Computed values

When amorphous In-Mg-Zn oxide (In:Mg:Zn = 3:1:2) is calculated with r2SCAN meta-GGA (remark: a learned potential made the glass; not checked against measurements), the mean coordination number (CN) of O is 3.91.